diamond cubic Si (Fd-3m), Al on Si's site next to a vacancy of Si, charge -2, spin 1/2, about C2h symmetry, nucleus: Si with 4 Si at 2.36 to 2.39 Å, 4.02 Å from the atom with the most spin, mean of 4 alike / PBEsol on HSE06 geometries / local spin population from Voronoi analysis: 0.008 electrons
4H-SiC (P63mc), vacancy of Si, 4H polytype, charge -1, spin 3/2, on the hexagonal site of Si, about C3v symmetry, nucleus: Si with 4 C at 1.83 to 1.91 Å, 1.83 Å from the atom with the most spin, mean of 9 alike / r²SCAN on HSE06 geometries / local spin population from Voronoi analysis: 0.006 electrons
monoclinic HfO2 (P21/c), Cu on Hf's site, charge -1, spin 1, about C1 symmetry, nucleus: Hf with 7 O at 2.03 to 2.26 Å, 3.79 Å from the atom with the most spin / HSE06 (remark: the ground state is unsure) / local spin population from Voronoi analysis: 0.006 electrons / s contribution to the site's PAW-sphere spin magnetisation: 0.001 electrons / p-orbital spin population in the atom's PAW sphere: 0.001 electrons / d-projected spin magnetization within the atom's PAW sphere: 0.006 electrons